* tetragonal vanadium manganese arsenide (VMnAs) (space group P4/nmm, No. 129): HSE06 total magnetic moment per atom 0.00 Bohr magnetons per atom
* CdZnSn2Sb4 (space group I-4), at 4.5 GPa: r2SCAN0 atomic volume 30.2 Å³ per atom
* tetragonal calcium platinum nitride (CaPtN) (space group P42/mmc, No. 131), +4.5% biaxial strain in (110), no Poisson relaxation: r2SCAN (remark: without LO-TO splitting) maximum zone-center phonon frequency (no LO-TO splitting) 760 1/cm
* cubic Co-Al compound CoAl2 (space group Fm-3m, No. 225): PET-OMAD-S (machine-learned potential) G_H 62.60 GPa, E_Hill 158.6 GPa, elastic stiffness constant C11 201.9 GPa, elastic stiffness constant C12 69.16 GPa, elastic stiffness constant C44 60.21 GPa, maximum phonon frequency at Γ (simulation cell) 332.3 1/cm
* monoclinic rubidium lithium oxide (RbLiO6) (space group C2/m, No. 12): HSE06 atomic volume 14.7 Å³ per atom
* rhombohedral CsAcSeTe (space group R3m, No. 160), [0001] axis strained uniaxially by -0.8%: PET-OMat-S (machine-learned potential) atomic volume 42.8 Å³ per atom
* TiTaMnPt (space group F-43m): MACE-MPA-0 (machine-learned potential) (remark: doubtful: the cell is unstable against strain in DFT) bulk elastic modulus 167 GPa
* orthorhombic Sr2YScPt4Zn2 (space group C222, No. 21): HSE06 E_form -0.95 eV per atom
* Ga5Al2NAs6 (space group R3m): LDA (remark: doubtful: it includes the strain energy of another functional's geometry) E_form -0.26 eV per atom
* Ge2Sn3 (space group R3m): PET-OMAD-S (machine-learned potential) (remark: without LO-TO splitting) maximum zone-center phonon frequency (no LO-TO splitting) 222 1/cm
* triclinic BaCaGe4O10 (space group P1, No. 1): r2SCAN+D3(BJ) (remark: doubtful) hole effective mass m_h* harmonically averaged over directions 3.237 m₀
* rhombohedral Al3B2P3Sb2 (space group R3m, No. 160): r2SCAN density of states within about 0.2 eV of the Fermi energy 0.113 states/eV per atom
* NaBaHgBi (space group F-43m): r2SCAN crystal density 7.019 g/cc, average nearest-neighbor distance ⟨d_NN⟩ 3.525 angstrom, cell parameter a 8.140 angstrom, average distance from the Na site to its 8 nearest neighbors 3.525 angstrom
* trigonal Ti3Ru3C2N4 (space group P3m1, No. 156): MACE-MPA-0 (machine-learned potential) atomic volume 10.2 Å³ per atom
* tetragonal titanium platinum lead silicide (Ti4Pt4PbSi3) (space group I-42m, No. 121): OFR2 hole effective mass m_h* harmonically averaged over directions 0.698 m₀
* tetragonal potassium lithium bismuth sulfide (KLi2BiS4) (space group I-42m, No. 121): DD-RSH-CAM calculated smallest direct gap 2.719 eV